Simulation summary

hybrid DFT (HSE06) predicts that C16H16CuN2S4 (space group P21/c) has a theoretical band gap of 2.01 eV.

DFT (r2SCAN) predicts that orthorhombic Ca2CuGa3 (space group Pmm2) has a nearest neighbours (Cu–Ga) of 2.48 Å, a nearest neighbours (Ga–Ga) of 2.55 Å, a nearest neighbours (Ca–Ga) of 3.10 Å and a nearest neighbours (Ca–Cu) of 3.13 Å.

r2SCAN + spin-orbit coupling predicts that C10H12N2O10Zn2 (space group P21/c) has a valence spin splitting of 0.00 meV, a valence spin splitting coefficient α of 0.00 eV Å, a conduction spin splitting of 0.00 meV and a conduction spin splitting coefficient α of 0.00 eV Å.

r2SCAN+rVV10 gives monoclinic CsTlCl4 (space group P2_1/c) an energy above hull of 46 meV/atom, a cohesive energy of 2.84 eV/atom, a density of 3.91 g/cm³ and a formation energy with spin-orbit coupling of -1.435 eV/atom.

r2SCAN+U+rVV10 predicts that TlV2Br6 (space group C2/m) has a volume of 30.4 Å³/atom.

r2SCAN+rVV10 predicts that triclinic C26H18N4 (space group P-1) has an electron mass (at 17° from b) of 2.5 m_e and an electron mass (at 16° from a) of 3.6 m_e.

r2SCAN+U gives cubic Rb2NaMoF6 (space group Fm-3m) a site moments (Mo) of 1.74 μB and a site moments (F) of 0.03 μB.

r2SCAN+rVV10 shifted to the HSE06 gap predicts that triclinic C14H12ClNO3 (space group P-1) has a refractive index at long wavelengths of 1.83, an electronic permittivity of 3.35, a refractive index at 589 nm of 1.90, a birefringence at long wavelengths of 0.462, a birefringence at 589 nm of 0.565 and a Abbe number of 14.

DFT (r2SCAN) gives Ru-99 Moessbauer spectrometry of orthorhombic BiGa2RuO8 (space group Cmmm) an isomer shift against Ru metal (Ru) of 0.08 mm/s, a quadrupole coupling (Ru) of -1.50 mm/s, a field gradient Vzz (Ru) of -19.4 ×10²¹ V/m² and a field gradient's asymmetry (Ru) of 0.69.

DFT (r2SCAN) predicts that tetragonal Ti8FeZn3 (space group P4/mmm) has an absorption of a small sphere in water (400 to 700 nm) of 13 μm²/μm³ and an absorption of a small sphere in water (700 to 1350 nm) of 3.8 μm²/μm³.

DFT (r2SCAN) predicts that monoclinic Na2MnTi2Se6 (space group C2/m) has a nearest neighbours (Ti–Se) of 2.57 Å, a nearest neighbours (Mn–Se) of 2.66 Å and a nearest neighbours (Na–Se) of 2.95 Å.

r2SCAN shifted to the HSE06 gap predicts that monoclinic SrYAuS3 (space group P2_1/m) has a theoretical onset above band gap of 0.02 eV, an onset of direct absorption at 10 per μm of 3.32 eV, a direct absorption at 589 nm of 5.3 per μm and an efficiency of an ideal solar cell 0.5 μm thick by direct absorption of 20.9 %.

DFT (r2SCAN) predicts that hexagonal CaCuSn (space group P-6m2) has an electrons per atom (filled shells, Cu 3d) of 9.8, a band centre from the Fermi level (filled shells, Cu 3d) of -2.95 eV, an electrons per atom (filled shells, Sn 5s) of 1.6, a band centre from the Fermi level (filled shells, Sn 5s) of -7.49 eV, an electrons per atom (filled shells, Sn 5p) of 3.8 and a band centre from the Fermi level (filled shells, Sn 5p) of -2.26 eV.

DFT (r2SCAN) predicts that rhombohedral LaAgO2 (space group R-3m) has a volume of 19.4 Å³/atom.

hybrid DFT (HSE06) gives Li2MgMnF6 (space group R3) a theoretical least direct gap of 5.99 eV.

DFT (r2SCAN) predicts that tetragonal MnFeCo2Ir2Ga2 (space group P-4m2) has a log moment slope with log volume of 0.57 and a hydrostatic bulk modulus of 210 GPa.

DFT (r2SCAN) gives monoclinic ordered CaGa1.5Al0.5 (space group Cm) an elastic constant (C44) of 43.9 GPa, an elastic constant (C55) of 30.1 GPa, an elastic constant (C66) of 45.0 GPa, an elastic constant (C15) of 2.0 GPa, an elastic constant (C25) of 10.2 GPa and an elastic constant (C35) of -4.0 GPa.

DFT (r2SCAN) gives tetragonal Gd3Ta2N6 (space group I4/mmm) a nearest neighbours (Ta–N) of 1.93 Å and a nearest neighbours (Gd–N) of 2.28 Å.

r2SCAN+rVV10 gives triclinic C6H10Ag2I2N2S2 (space group P-1) a gap slope with pressure of -74.9 meV/GPa, a theoretical gap slope with log volume of 1.08 eV, a theoretical least direct gap slope with log volume of 0.82 eV and a hydrostatic bulk modulus of 14.4 GPa.

r2SCAN+rVV10 predicts that CdSnSBr2 (space group Cmcm) has an electrons per atom (filled shells, Cd 4d) of 10, a band centre from the valence band top (filled shells, Cd 4d) of -7.93 eV, an electrons per atom (filled shells, Sn 5s) of 1.9, a band centre from the valence band top (filled shells, Sn 5s) of -4.81 eV, an electrons per atom (filled shells, Sn 5p) of 1.6 and an electrons per atom (filled shells, S 3p) of 4.8.

DFT (r2SCAN) predicts that orthorhombic Ti2Pd2Sn (space group Cmcm) has a field gradient Vzz (Sn) of -8.37 ×10²¹ V/m² and a field gradient's asymmetry (Sn) of 0.69.

r2SCAN+U shifted to the HSE06 gap predicts that orthorhombic Cu2Mn2O7 (space group Fdd2) has a theoretical onset above band gap of 0.15 eV, an onset of direct absorption at 10 per μm of 2.50 eV, a direct absorption at 589 nm of 0.00 per μm and an efficiency of an ideal solar cell 0.5 μm thick by direct absorption of 12.1 %.

hybrid DFT (HSE06) gives Li3Cu2FeO6 (space group C2/m) a theoretical least direct gap of 2.21 eV.

DFT (r2SCAN) gives tetragonal YVPt6 (space group P4/mmm) a mean Bader basin volume (Y) of 12.0 Å³, a mean Bader basin volume (V) of 9.2 Å³ and a mean Bader basin volume (Pt) of 17.8 Å³.